{"formula": "W substituting for one Si atom at a depth of 2.6 Å in Si-terminated RhSi(011) (MnP structure)", "case": "axes b < a < c", "xc": "r²SCAN+rVV10 on rescaled rev-vdW-DF2 geometries", "remark": "the same calculation in rev-vdW-DF2 missed its lab check on pure metals; a whole plane shifted sideways, so it may depend on the slab's size; reference state: a whole plane shifted sideways, so it may depend on the slab's size", "segregation energy (from the like site 4.2 Å deep, negative if this site is favored) [eV]": -0.62}
{"formula": "cubic Pt", "sg": "Fm-3m, no. 225", "case": "Si_Pt at the (111) intrinsic stacking fault", "xc": "r2SCAN", "remark": "not checked against measurements; a lower structure may be missing; may be too low, as whole planes slid", "segregation energy (on the site nearest the fault plane, negative if bound) [eV]": -0.826}
{"formula": "cubic SiC", "sg": "F-43m, no. 216", "case": "As substituting for Si at the (110) antiphase boundary, after sliding sideways from the ideal structure, charge +1", "xc": "PBEsol on r²SCAN geometries", "remark": "not checked against measurements", "segregation energy (on the site nearest the fault plane, negative if bound) [eV]": -0.915}
{"formula": "cubic InAs", "sg": "F-43m, no. 216", "case": "Tl solute atom at an In lattice site, coherent TB on (111),, a rotation twin, charge 0", "xc": "PBEsol on r²SCAN geometries", "remark": "not checked against measurements", "segregation energy (on the site nearest the fault plane, negative if bound) [eV]": -0.003}
{"formula": "Mo in place of one Si atom 0.6 Å below the Co/Si-terminated CoSi(100) surface", "xc": "BEEF-vdW on rescaled rev-vdW-DF2 geometries", "remark": "the same calculation in rev-vdW-DF2 missed its lab check on pure metals", "segregation energy (from the like site 4.4 Å deep, negative if this site is favored) [eV]": -0.48}
{"formula": "single Cu-for-Ni substitution in the outermost atomic layer of the Ni-terminated (100) facet of δ-Ni2Si", "case": "axes b < a < c", "xc": "r²SCAN+rVV10 on rescaled rev-vdW-DF2 geometries", "remark": "the same calculation in rev-vdW-DF2 missed its lab check on pure metals", "segregation energy (from the like site 4.4 Å deep, negative if this site is favored) [eV]": -0.61}
{"formula": "GaSb", "sg": "F-43m", "case": "O on Sb's site at the intrinsic stacking fault on (111), charge +1", "xc": "HSE06 on r²SCAN geometries", "remark": "not checked against measurements", "segregation energy (on the site nearest the fault plane, negative if bound, from the side of the polar fault on which the guest's energy is lower) [eV]": -0.037}
{"formula": "InP", "sg": "F-43m", "case": "Sb on In's site at the intrinsic stacking fault on (111), charge 0", "xc": "PBEsol on rescaled r²SCAN geometries (VASP)", "remark": "not checked against measurements", "segregation energy (on the site nearest the fault plane, negative if bound) [eV]": -0.103}
{"formula": "cubic BN", "sg": "F-43m, no. 216", "case": "Be solute atom at an B lattice site, coherent TB on (111),, a rotation twin, charge -1", "xc": "r2SCAN", "remark": "not checked against measurements", "segregation energy (on the site nearest the fault plane, negative if bound, from the side of the polar fault on which the guest's energy is lower) [eV]": -0.045}
{"formula": "hexagonal TaSi2", "sg": "P6_222, no. 180", "case": "platinum on the tantalum sublattice at the (0001) stacking fault, with a shift of 1/6[2-1-10]", "xc": "RPBE on r²SCAN geometries", "remark": "not checked against measurements", "segregation energy (on the site nearest the fault plane, negative if bound) [eV]": 0.171, "segregation energy (on the lowest site near the fault, negative if bound) [eV]": -0.441}
{"formula": "cubic TiN", "sg": "Fm-3m, no. 225", "case": "Fe_Ti at the unstable stacking fault along the 1/2[1-10] slip path on (110)", "xc": "PBEsol on r²SCAN geometries", "remark": "not checked against measurements", "segregation energy (on the site nearest the fault plane, negative if bound) [eV]": -0.674}
{"formula": "cubic Rh", "sg": "Fm-3m, no. 225", "case": "Bi_Rh at the (111) intrinsic stacking fault", "xc": "PBEsol on r²SCAN geometries", "remark": "not checked against measurements", "segregation energy (on the site nearest the fault plane, negative if bound) [eV]": -0.095}
{"formula": "Si", "sg": "Fd-3m", "case": "interstitial Ni at the extrinsic stacking fault on (111), charge 0", "xc": "r²SCAN (VASP)", "remark": "not checked against measurements", "segregation energy (on the lowest site in or beside the fault, negative if bound) [eV]": -0.337}
{"formula": "cubic NiAl", "sg": "Pm-3m, no. 221", "case": "Pt substituting for Ni at the (112) antiphase boundary, with a shift of 1/2[11-1]", "xc": "RPBE on r²SCAN geometries", "remark": "not checked against measurements", "segregation energy (on the site nearest the fault plane, negative if bound) [eV]": -0.303}
{"formula": "cubic AlN", "sg": "F-43m, no. 216", "case": "N vacancy at the (111) intrinsic stacking fault, charge +1", "xc": "PBEsol on rescaled r²SCAN geometries (VASP)", "remark": "not checked against measurements; uncertain by about 0.02 eV from the potential step across the fault", "segregation energy (on the site nearest the fault plane, negative if bound, from the side of the polar fault on which the guest's energy is lower) [eV]": 0.339, "segregation energy (on the lowest site near the fault, negative if bound, from the side of the polar fault on which the guest's energy is lower) [eV]": 0.016}
{"formula": "cubic Ge", "sg": "Fd-3m, no. 227", "case": "Ga_Ge at the (111) intrinsic stacking fault, charge 0, with its carrier, as in a heavily doped crystal", "xc": "r²SCAN (VASP)", "remark": "not checked against measurements", "segregation energy (on the site nearest the fault plane, negative if bound) [eV]": -0.035}
{"formula": "orthorhombic TiSi2", "sg": "Fddd, no. 70", "case": "germanium on the silicon sublattice at the (001) stacking fault, with a shift of 1/4[110], axes b < a < c", "xc": "RPBE on r²SCAN geometries", "remark": "not checked against measurements", "segregation energy (on the site nearest the fault plane, negative if bound) [eV]": -0.024}
{"formula": "cubic Ru", "sg": "Fm-3m, no. 225", "case": "W solute atom at an Ru lattice site, coherent TB on (111),", "xc": "RPBE on r²SCAN geometries", "remark": "not checked against measurements; the reference site may not be converged", "segregation energy (on the site nearest the fault plane, negative if bound) [eV]": -0.038, "segregation energy (on the lowest site near the fault, negative if bound) [eV]": -0.040}
{"formula": "cubic Ag", "sg": "Fm-3m, no. 225", "case": "Li solute atom at an Ag lattice site, coherent TB on (111),", "xc": "PBEsol on r²SCAN geometries", "remark": "not checked against measurements", "segregation energy (on the site nearest the fault plane, negative if bound) [eV]": -0.006}
{"formula": "cubic ZnTe", "sg": "F-43m, no. 216", "case": "Br_Te at the (111) intrinsic stacking fault, charge +1", "xc": "r2SCAN", "remark": "not checked against measurements", "segregation energy (on the site nearest the fault plane, negative if bound, from the side of the polar fault on which the guest's energy is lower) [eV]": -0.009}
{"formula": "cubic Au", "sg": "Fm-3m, no. 225", "case": "Bi_Au at the unstable stacking fault along the 1/6[11-2] slip path on (111)", "xc": "PBEsol on r²SCAN geometries", "remark": "not checked against measurements", "segregation energy (on the site nearest the fault plane, negative if bound) [eV]": -0.175}
{"formula": "ZnSe", "sg": "F-43m", "case": "P on Se's site at the coherent twin boundary on (111), a rotation twin, charge -1", "xc": "r2SCAN", "remark": "not checked against measurements", "segregation energy (on the site nearest the fault plane, negative if bound, from the side of the polar fault on which the guest's energy is lower) [eV]": 0.024, "segregation energy (on the lowest site near the fault, negative if bound, from the side of the polar fault on which the guest's energy is lower) [eV]": 0.006}
{"formula": "Cu", "sg": "Fm-3m", "case": "Sb on Cu's site at the extrinsic stacking fault on (111)", "xc": "PBEsol on r²SCAN geometries", "remark": "not checked against measurements", "segregation energy (on the site nearest the fault plane, negative if bound) [eV]": -0.145}
{"formula": "Ti", "sg": "P63/mmc", "case": "Pd on Ti's site at the top of the slip by 1/3[-12-10] on (10-10)", "xc": "PBEsol on r²SCAN geometries", "remark": "not checked against measurements", "segregation energy (on the site nearest the fault plane, negative if bound) [eV]": -0.012, "segregation energy (on the lowest site near the fault, negative if bound) [eV]": -0.231}